Simulation summary

Q: What does r²SCAN+rVV10 give for LuRh3B2 (P6/mmm) (no spin)?
A: The crystal density is 10.96 g/cm³, the energy of cohesion is 6.54 eV/atom and the DOS(EF) is 0.354 per eV per atom.